Relaxed structures from a DFT study of Ti(OiPr)4 adsorbed on fluorinated bixbyite In2O3(111), with 3.4 bridging F per nm²

They can include metastable forms and reference structures, such as a clean host or a free molecule. Learned potentials proposed many of the starting structures, and made any amorphous part.

A slab (C12F12H28In48O70Ti), relaxed in r2SCAN+rVV10 with the first 43 atoms held:
171
Lattice="14.3236 0 0 -7.1618 12.4046 0 0 0 33" pbc="T T F"
F 4.151 0.143 5.001
F 12.12 3.526 5
F 5.206 8.733 5
F -0.077 6.39 5.285
F 1.662 9.144 5.285
F -1.592 9.274 5.285
O 3.451 6.006 5.653
O -3.689 6.41 5.653
O 0.231 12.391 5.653
O 8.844 3.03 5.839
O 5.36 3.228 5.839
O 7.274 6.145 5.839
O 10.521 0.148 5.889
O 2.026 3.216 5.889
O 8.93 9.039 5.889
In -1.907 5.341 6.19
In 3.485 8.084 6.189
In -1.586 11.382 6.19
In 3.672 1.929 6.34
In 7.034 1.99 6.258
In 10.812 2.217 6.339
In 9.079 5.097 6.258
In 5.365 5.315 6.258
In 6.994 8.256 6.339
In -0.003 8.269 6.433
In 1.715 5.209 6.535
In -3.512 8.311 6.535
In 1.789 11.287 6.535
In 0.351 2.24 6.654
In -5.401 10.977 6.654
In 5.042 11.591 6.654
O 1.878 0.639 6.799
O 12.827 1.309 6.797
O 6.772 10.455 6.797
O -0.246 4.362 7.107
O 3.502 10.012 7.106
O -3.265 10.432 7.107
O 5.278 0.785 7.202
O 11.001 4.179 7.202
O 5.2 7.438 7.201
O -1.668 7.31 7.318
O 1.661 7.307 7.317
O -0.001 10.191 7.318
O 7.328 2.255 8.338
O 5.497 4.97 8.342
O 8.736 5.228 8.358
O 10.534 1.84 8.54
O 3.486 2.369 8.513
O 7.467 8.205 8.569
O 1.945 4.885 8.698
O -3.917 8.271 8.721
O 1.949 11.632 8.716
O 0.297 2.018 8.818
O -5.565 11.151 8.808
O 5.247 11.645 8.818
In 2.069 0.879 9.129
In 12.537 1.346 9.121
In 6.882 10.19 9.133
In 5.433 1.313 9.197
In 10.481 4.032 9.214
In 5.602 7.067 9.213
In 0.009 4.134 9.29
In 3.558 10.328 9.297
In -3.566 10.353 9.271
In 7.194 4.146 9.403
In 3.84 4.234 9.445
In 8.749 1.188 9.49
In 1.792 6.927 9.462
In -2.064 7.393 9.482
In 0.234 10.458 9.496
In 8.921 6.992 9.574
O -0.293 6.248 9.777
O 1.877 9.023 9.8
O -1.636 9.506 9.841
O 3.912 0.012 9.892
O -1.923 3.386 9.9
O 5.177 9.042 9.909
O 6.859 0.029 10.112
O 3.779 6.432 10.109
O 10.837 5.912 10.156
O 5.603 3.068 10.365
O 8.895 3.315 10.448
O 7.052 6.068 10.447
O 12.662 0.922 11.244
O 1.662 0.984 11.269
O 7.163 10.501 11.256
O 3.327 4.079 11.442
O -3.981 10.302 11.357
O 9.083 0.797 11.502
O 0.292 3.899 11.455
O 3.617 10.65 11.49
O 9.129 7.45 11.669
O 1.506 6.964 11.812
In -0.305 5.99 11.948
O -1.873 7.561 11.868
O 0.311 10.165 11.859
In -1.671 2.986 12.048
In 2.083 9.1 11.99
In 0.004 0.003 12.124
In 5.35 9.421 12.063
In -1.973 9.625 12.082
In -3.676 12.376 12.054
In 3.496 6.054 12.29
In -3.586 6.218 12.344
In 0.1 12.337 12.289
In 10.844 0.145 12.424
In 1.902 2.92 12.414
In 5.219 3.161 12.436
In 8.759 9.378 12.419
In 8.93 2.836 12.544
In 7.26 6.324 12.55
O -1.923 4.949 12.714
O 6.966 2.019 12.834
O 3.784 8.141 12.755
O -1.849 11.59 12.755
O 5.424 5.235 12.852
O 3.649 1.848 13.014
O 10.938 2.187 12.979
O 8.97 4.981 12.957
O 6.925 8.396 12.974
F 0.033 1.884 13.303
F -5.587 11.464 13.319
F 5.503 11.503 13.309
F 2.138 4.75 13.625
F -3.748 9.042 13.569
F 2.006 11.802 13.646
O 10.555 6.198 14.586
H -2.117 7.376 14.576
O 8.879 3.242 14.806
O 7.485 6.106 14.784
H 5.689 7.055 14.816
H 8.673 1.22 14.858
H -1.403 5.079 15.058
Ti 9.049 5.11 15.054
C -2.674 6.793 15.32
C 8.732 2.038 15.583
C 6.411 6.691 15.555
H 7.307 8.633 15.627
H 6.592 2.196 15.664
H 5.346 4.839 15.726
H 10.858 1.88 15.824
C -1.776 5.702 15.87
H -3.816 8.516 15.891
C 6.943 7.88 16.327
C 9.958 1.8 16.438
C 7.429 2.076 16.354
C 5.745 5.614 16.384
H -0.929 6.139 16.405
C -3.2 7.754 16.367
H -2.329 5.071 16.564
O 9.178 5.111 16.844
H 9.919 0.796 16.866
H 7.29 1.143 16.905
H -2.364 8.246 16.87
H 6.15 8.326 16.93
H 4.917 6.036 16.958
H 7.76 7.585 16.984
H 7.419 2.903 17.066
H 6.451 5.154 17.076
H -3.789 7.222 17.114
H 10.017 2.519 17.253
H 11.164 3.946 18.218
C 9.198 4.878 18.246
H 8.656 3.938 18.413
H -3.153 5.653 18.682
H 7.45 6.099 18.685
C 10.62 4.715 18.762
H 8.997 6.944 18.852
C 8.486 5.991 19
H 10.587 4.426 19.814
H 8.497 5.763 20.067

A slab (C12F12H28In48O70Ti), relaxed in r2SCAN+rVV10 with the first 43 atoms held:
171
Lattice="14.3236 0 0 -7.1618 12.4046 0 0 0 33" pbc="T T F"
F 4.151 0.143 5.001
F 12.12 3.526 5
F 5.206 8.733 5
F -0.077 6.39 5.285
F 1.662 9.144 5.285
F -1.592 9.274 5.285
O 3.451 6.006 5.653
O -3.689 6.41 5.653
O 0.231 12.391 5.653
O 8.844 3.03 5.839
O 5.36 3.228 5.839
O 7.274 6.145 5.839
O 10.521 0.148 5.889
O 2.026 3.216 5.889
O 8.93 9.039 5.889
In -1.907 5.341 6.19
In 3.485 8.084 6.189
In -1.586 11.382 6.19
In 3.672 1.929 6.34
In 7.034 1.99 6.258
In 10.812 2.217 6.339
In 9.079 5.097 6.258
In 5.365 5.315 6.258
In 6.994 8.256 6.339
In -0.003 8.269 6.433
In 1.715 5.209 6.535
In -3.512 8.311 6.535
In 1.789 11.287 6.535
In 0.351 2.24 6.654
In -5.401 10.977 6.654
In 5.042 11.591 6.654
O 1.878 0.639 6.799
O 12.827 1.309 6.797
O 6.772 10.455 6.797
O -0.246 4.362 7.107
O 3.502 10.012 7.106
O -3.265 10.432 7.107
O 5.278 0.785 7.202
O 11.001 4.179 7.202
O 5.2 7.438 7.201
O -1.668 7.31 7.318
O 1.661 7.307 7.317
O -0.001 10.191 7.318
O 7.327 2.256 8.337
O 5.497 4.971 8.343
O 8.737 5.228 8.359
O 10.535 1.841 8.54
O 3.486 2.37 8.513
O 7.468 8.204 8.569
O 1.947 4.886 8.697
O -3.916 8.269 8.722
O 1.95 11.632 8.716
O 0.298 2.019 8.818
O -5.564 11.15 8.807
O 5.248 11.645 8.818
In 2.07 0.879 9.129
In 12.538 1.347 9.12
In 6.882 10.19 9.132
In 5.433 1.314 9.197
In 10.482 4.032 9.214
In 5.603 7.067 9.213
In 0.011 4.135 9.289
In 3.559 10.328 9.297
In -3.565 10.352 9.27
In 7.194 4.147 9.404
In 3.841 4.235 9.447
In 8.748 1.189 9.489
In 1.793 6.928 9.463
In -2.064 7.39 9.484
In 0.234 10.458 9.496
In 8.922 6.991 9.577
O -0.291 6.249 9.778
O 1.878 9.024 9.8
O -1.635 9.505 9.841
O 3.913 0.012 9.89
O -1.921 3.388 9.898
O 5.178 9.042 9.909
O 6.859 0.029 10.111
O 3.781 6.433 10.11
O 10.838 5.909 10.161
O 5.604 3.068 10.367
O 8.894 3.316 10.448
O 7.053 6.068 10.45
O 12.667 0.923 11.242
O 1.664 0.984 11.269
O 7.163 10.5 11.255
O 3.329 4.081 11.444
O -3.981 10.303 11.355
O 9.082 0.796 11.5
O 0.295 3.9 11.454
O 3.619 10.65 11.488
O 9.132 7.446 11.674
O 1.509 6.965 11.813
O -1.871 7.558 11.867
O 0.312 10.166 11.86
In -1.665 2.991 12.044
In -0.302 5.991 11.95
In 2.085 9.101 11.99
In 0.006 0.003 12.124
In 5.353 9.42 12.062
In -1.972 9.624 12.08
In -3.675 12.376 12.052
In 3.499 6.056 12.291
In 0.101 12.337 12.289
In 10.845 0.147 12.416
In 1.904 2.921 12.414
In 5.222 3.162 12.439
In -3.584 6.213 12.352
In 8.76 9.377 12.415
In 8.929 2.837 12.543
In 7.264 6.322 12.556
O -1.914 4.951 12.729
O 6.969 2.02 12.838
O 3.786 8.142 12.755
O -1.849 11.588 12.752
O 5.426 5.237 12.854
O 3.651 1.848 13.012
O 10.939 2.193 12.957
O 8.973 4.979 12.966
O 6.928 8.396 12.976
F 0.035 1.885 13.303
F -5.585 11.461 13.318
F 5.503 11.508 13.308
F 2.14 4.75 13.626
F -3.737 9.034 13.555
F 2.013 11.807 13.645
O 10.561 6.179 14.603
H -2.029 7.234 14.557
O 8.898 3.228 14.814
O 7.498 6.1 14.786
H 5.771 7.167 14.838
H 8.596 1.219 14.894
Ti 9.054 5.091 15.072
H -1.546 4.904 15.233
C -2.647 6.748 15.323
H 10.949 1.655 15.362
C 8.849 2.018 15.599
H 5.233 4.953 15.603
C 6.449 6.713 15.568
H -3.676 8.583 15.75
H 7.464 8.588 15.754
C -1.841 5.645 15.977
H 6.786 2.3 16.126
C 10.221 1.723 16.171
C 5.695 5.635 16.319
C -3.124 7.814 16.287
H -0.944 6.055 16.446
C 7.041 7.825 16.409
C 7.738 2.103 16.623
H 10.206 0.778 16.718
H -2.435 5.154 16.748
H 10.534 2.515 16.849
H -2.266 8.279 16.779
O 9.183 5.127 16.865
H 4.906 6.078 16.93
H 6.36 5.067 16.967
H 6.268 8.29 17.023
H -3.763 7.38 17.055
H 7.832 7.452 17.059
H 7.654 1.159 17.165
H 7.931 2.9 17.341
H 11.184 4.079 18.321
C 9.366 5.276 18.268
H 9.886 6.231 18.413
H 7.409 6.152 18.652
H 9.72 3.208 18.803
C 10.235 4.169 18.845
H 7.489 4.401 18.903
C 8.038 5.339 19.007
H 10.446 4.395 19.892
H 8.234 5.498 20.069

A slab (C12F12H28In48O70Ti), relaxed in r2SCAN+rVV10 with the first 43 atoms held:
171
Lattice="14.3236 0 0 -7.1618 12.4046 0 0 0 33" pbc="T T F"
F 4.151 0.143 5.001
F 12.12 3.526 5
F 5.206 8.733 5
F -0.077 6.39 5.285
F 1.662 9.144 5.285
F -1.592 9.274 5.285
O 3.451 6.006 5.653
O -3.689 6.41 5.653
O 0.231 12.391 5.653
O 8.844 3.03 5.839
O 5.36 3.228 5.839
O 7.274 6.145 5.839
O 10.521 0.148 5.889
O 2.026 3.216 5.889
O 8.93 9.039 5.889
In -1.907 5.341 6.19
In 3.485 8.084 6.189
In -1.586 11.382 6.19
In 3.672 1.929 6.34
In 7.034 1.99 6.258
In 10.812 2.217 6.339
In 9.079 5.097 6.258
In 5.365 5.315 6.258
In 6.994 8.256 6.339
In -0.003 8.269 6.433
In 1.715 5.209 6.535
In -3.512 8.311 6.535
In 1.789 11.287 6.535
In 0.351 2.24 6.654
In -5.401 10.977 6.654
In 5.042 11.591 6.654
O 1.878 0.639 6.799
O 12.827 1.309 6.797
O 6.772 10.455 6.797
O -0.246 4.362 7.107
O 3.502 10.012 7.106
O -3.265 10.432 7.107
O 5.278 0.785 7.202
O 11.001 4.179 7.202
O 5.2 7.438 7.201
O -1.668 7.31 7.318
O 1.661 7.307 7.317
O -0.001 10.191 7.318
O 7.328 2.256 8.338
O 5.496 4.969 8.343
O 8.736 5.228 8.358
O 10.533 1.84 8.54
O 3.487 2.368 8.514
O 7.467 8.205 8.568
O 1.946 4.885 8.697
O -3.917 8.272 8.721
O 1.948 11.633 8.717
O 0.298 2.017 8.818
O -5.563 11.15 8.808
O 5.247 11.644 8.818
In 2.07 0.878 9.13
In 12.537 1.346 9.118
In 6.882 10.19 9.132
In 5.434 1.313 9.198
In 10.482 4.033 9.214
In 5.602 7.067 9.212
In 0.011 4.133 9.287
In 3.557 10.328 9.296
In -3.565 10.352 9.273
In 7.193 4.147 9.404
In 3.841 4.233 9.447
In 8.748 1.189 9.492
In 1.792 6.927 9.461
In -2.064 7.392 9.483
In 0.233 10.46 9.498
In 8.921 6.992 9.573
O -0.292 6.248 9.774
O 1.876 9.023 9.8
O -1.636 9.505 9.844
O 3.914 0.011 9.892
O -1.921 3.385 9.894
O 5.176 9.042 9.907
O 6.86 0.031 10.117
O 3.779 6.432 10.109
O 10.837 5.912 10.155
O 5.606 3.067 10.369
O 7.051 6.069 10.447
O 8.896 3.319 10.451
O 12.664 0.921 11.241
O 1.665 0.982 11.271
O 7.163 10.502 11.254
O 3.328 4.078 11.443
O -3.977 10.303 11.363
O 9.083 0.802 11.503
O 0.294 3.896 11.451
O 3.615 10.651 11.488
O 9.133 7.454 11.665
O 1.506 6.962 11.811
In -0.304 5.986 11.943
O -1.87 7.558 11.867
O 0.311 10.165 11.861
In -1.669 2.985 12.039
In 2.081 9.099 11.989
In 0.005 0.002 12.124
In 5.348 9.421 12.059
In -1.97 9.622 12.087
In -3.672 12.376 12.054
In 3.495 6.053 12.288
In -3.589 6.22 12.345
In 0.104 12.339 12.296
In 10.845 0.147 12.417
In 1.903 2.919 12.414
In 5.223 3.16 12.441
In 8.762 9.378 12.419
In 8.933 2.847 12.547
In 7.254 6.326 12.551
O -1.925 4.946 12.702
O 6.974 2.024 12.849
O 3.783 8.14 12.753
O -1.846 11.589 12.758
O 5.421 5.235 12.853
O 3.652 1.847 13.014
O 10.94 2.189 12.973
O 8.96 4.998 12.96
O 6.923 8.396 12.964
F 0.032 1.883 13.303
F -5.588 11.459 13.321
F 5.502 11.505 13.308
F 2.131 4.749 13.623
F -3.741 9.016 13.569
F 2.004 11.804 13.643
H -1.863 6.935 14.512
O 10.596 6.141 14.604
O 8.934 3.259 14.809
O 7.482 6.122 14.787
H 5.614 6.918 14.816
H 8.951 1.224 14.89
H -1.686 4.554 15.142
Ti 9.047 5.123 15.068
C -2.52 6.529 15.293
H 7.124 8.695 15.429
C 8.959 2.057 15.603
C 6.391 6.688 15.552
H 11.096 1.983 15.669
H 6.828 1.93 15.751
H -3.35 8.442 15.81
C -1.856 5.312 15.906
H 5.549 4.755 15.966
C 6.845 7.978 16.2
H -0.896 5.587 16.349
C -2.802 7.632 16.29
C 7.688 1.974 16.423
C 10.262 1.98 16.373
C 5.849 5.651 16.513
H -2.485 4.888 16.692
H -1.859 8.026 16.677
H 6.034 8.406 16.794
O 9.169 5.19 16.859
H 7.698 7.803 16.852
H 7.69 1.074 17.042
H 10.303 1.06 16.961
H 10.378 2.831 17.045
H 4.972 6.045 17.03
H 7.581 2.844 17.069
H -3.375 7.247 17.131
H 6.598 5.376 17.256
C 9.441 5.288 18.25
H 9.32 7.464 18.266
H 10.534 5.247 18.356
H 9.186 3.165 18.68
H 7.852 6.641 18.812
C 8.942 6.608 18.821
H 7.741 4.151 18.947
C 8.829 4.131 19.027
H 9.277 6.697 19.857
H 9.092 4.236 20.081

A slab (C12F12H28In48O70Ti), relaxed in r2SCAN+rVV10 with the first 43 atoms held:
171
Lattice="14.3236 0 0 -7.1618 12.4046 0 0 0 33" pbc="T T F"
F 4.151 0.143 5.001
F 12.12 3.526 5
F 5.206 8.733 5
F -0.077 6.39 5.285
F 1.662 9.144 5.285
F -1.592 9.274 5.285
O 3.451 6.006 5.653
O -3.689 6.41 5.653
O 0.231 12.391 5.653
O 8.844 3.03 5.839
O 5.36 3.228 5.839
O 7.274 6.145 5.839
O 10.521 0.148 5.889
O 2.026 3.216 5.889
O 8.93 9.039 5.889
In -1.907 5.341 6.19
In 3.485 8.084 6.189
In -1.586 11.382 6.19
In 3.672 1.929 6.34
In 7.034 1.99 6.258
In 10.812 2.217 6.339
In 9.079 5.097 6.258
In 5.365 5.315 6.258
In 6.994 8.256 6.339
In -0.003 8.269 6.433
In 1.715 5.209 6.535
In -3.512 8.311 6.535
In 1.789 11.287 6.535
In 0.351 2.24 6.654
In -5.401 10.977 6.654
In 5.042 11.591 6.654
O 1.878 0.639 6.799
O 12.827 1.309 6.797
O 6.772 10.455 6.797
O -0.246 4.362 7.107
O 3.502 10.012 7.106
O -3.265 10.432 7.107
O 5.278 0.785 7.202
O 11.001 4.179 7.202
O 5.2 7.438 7.201
O -1.668 7.31 7.318
O 1.661 7.307 7.317
O -0.001 10.191 7.318
O 7.309 2.265 8.32
O 5.47 4.966 8.337
O 8.729 5.24 8.339
O 10.546 1.837 8.523
O 3.485 2.362 8.528
O 7.461 8.213 8.565
O 1.946 4.88 8.703
O -3.915 8.285 8.728
O 1.957 11.633 8.709
O 0.295 2.015 8.824
O -5.558 11.136 8.829
O 5.252 11.648 8.826
In 2.065 0.871 9.134
In 12.534 1.351 9.124
In 6.875 10.188 9.128
In 5.422 1.315 9.198
In 10.493 4.05 9.202
In 5.585 7.073 9.209
In 0.007 4.137 9.296
In -3.553 10.339 9.319
In 3.559 10.335 9.305
In 8.749 1.196 9.444
In 7.18 4.154 9.365
In 3.836 4.232 9.461
In 1.786 6.923 9.465
In -2.073 7.404 9.506
In 0.24 10.476 9.49
In 8.923 6.992 9.553
O -0.299 6.245 9.77
O 1.889 9.021 9.788
O -1.923 3.385 9.905
O 5.172 9.045 9.922
O -1.616 9.523 9.851
O -3.259 12.401 9.9
O 6.875 0.062 10.095
O 3.777 6.433 10.124
O 10.818 5.912 10.155
O 5.614 3.066 10.381
O 8.888 3.307 10.361
O 7.04 6.069 10.404
O 12.63 0.943 11.269
O 1.66 0.984 11.278
O 7.131 10.502 11.268
O 9.108 0.834 11.457
O 0.289 3.912 11.468
O 3.355 4.093 11.469
O -3.91 10.264 11.477
O 3.611 10.661 11.515
O 9.123 7.478 11.637
O 1.492 6.961 11.8
O -1.916 7.565 11.815
O 0.357 10.217 11.806
In -0.343 6.014 11.944
In 2.083 9.088 11.971
In 14.307 0.023 12.13
In -1.685 3.001 12.059
In 5.333 9.403 12.082
In -1.813 9.645 12.146
In -3.657 12.381 12.057
In 7.297 0.017 12.275
In 3.503 6.062 12.315
In 10.821 0.172 12.446
In 1.906 2.935 12.419
In 8.94 2.909 12.432
In 10.69 6.211 12.378
In 8.692 9.387 12.369
In 5.239 3.179 12.459
In 7.285 6.291 12.487
O -1.955 4.953 12.702
O -1.792 11.683 12.711
O 8.914 4.985 12.849
O 3.768 8.139 12.762
O 7.033 2.106 12.88
O 5.465 5.254 12.895
O 3.656 1.86 13.014
O 10.885 2.24 13.007
O 6.91 8.332 12.983
F 0.022 1.896 13.31
F -5.631 11.464 13.302
F 5.49 11.524 13.321
F 2.155 4.766 13.633
F 1.948 11.912 13.656
F -4.055 8.913 13.785
H 0.792 7.958 14.137
H 0.106 10.331 14.085
O -1.552 9.18 14.369
H 10.295 4.621 14.641
O -3.426 6.567 14.625
C -0.287 9.684 14.871
H -1.583 4.673 15.021
C 0.688 8.539 15.062
H -3.586 11.495 15.12
H 1.676 8.917 15.339
H -5.642 10.086 15.326
C 10.724 5.32 15.362
Ti -2.932 8.275 15.363
H 2.23 0.01 15.806
C -2.286 4.741 15.85
H 0.346 7.851 15.834
H -1.17 11.365 15.868
H 8.765 5.906 16.044
C -4.249 11.583 15.984
C -0.486 10.547 16.098
H 11.856 3.73 16.224
C -5.016 10.291 16.204
O -4.101 9.217 16.357
H 0.472 10.977 16.398
C 9.706 5.546 16.463
H -1.842 5.332 16.646
O -1.981 7.688 16.765
H -0.89 9.97 16.93
H -3.639 11.808 16.862
H 9.512 4.611 16.994
H 10.063 6.282 17.188
H 7.666 11.126 17.321
C -5.903 10.346 17.435
H 7.914 9.392 17.584
H 0.153 6.562 17.844
C -1.798 7.445 18.149
H 0.192 8.282 18.272
H -5.306 10.568 18.322
H -2.268 6.474 18.363
C -0.314 7.333 18.458
H -3.55 8.567 18.733
H -2.046 9.488 18.811
C -2.492 8.507 18.984
H -0.173 7.07 19.508
H -2.389 8.263 20.043

The free adsorbate (C12H28O4Ti), relaxed in r2SCAN+rVV10:
45
C12H28O4Ti
Ti -0.015 0.304 -0.808
C 2.838 2.695 -0.643
C 2.623 1.547 -1.615
C 3.408 0.306 -1.217
O 1.243 1.255 -1.703
H 2.264 3.569 -0.953
H 2.505 2.402 0.356
H 3.893 2.97 -0.593
H 2.942 1.861 -2.618
H 3.126 -0.009 -0.208
H 3.199 -0.516 -1.903
H 4.481 0.507 -1.226
C -3.482 0.248 -0.02
C -2.921 1.132 -1.122
C -2.842 2.59 -0.7
O -1.637 0.681 -1.507
H -3.518 -0.792 -0.344
H -2.847 0.317 0.868
H -4.491 0.562 0.254
H -3.561 1.048 -2.01
H -2.418 3.196 -1.501
H -3.834 2.977 -0.458
H -2.206 2.686 0.183
C -0.423 1.142 3.252
C 0.017 0.127 2.212
C 1.401 -0.433 2.496
O 0.009 0.752 0.941
H -0.463 0.687 4.244
H 0.281 1.976 3.278
H -1.411 1.535 3.01
H -0.704 -0.703 2.193
H 2.134 0.376 2.509
H 1.683 -1.15 1.723
H 1.423 -0.938 3.464
C -1.422 -3.006 -1.391
C 0.073 -2.795 -1.228
C 0.673 -3.704 -0.169
O 0.339 -1.455 -0.877
H -1.635 -4.023 -1.724
H -1.83 -2.305 -2.12
H -1.926 -2.842 -0.435
H 0.57 -2.988 -2.188
H 0.526 -4.753 -0.433
H 1.742 -3.517 -0.066
H 0.194 -3.519 0.796
